{"compound": "Pd3Zn2O8", "space_group": "C2/m", "system": "(110) surface, 10.0 Å film", "method": "HISS", "calculated E_g^dir [eV]": 2.564}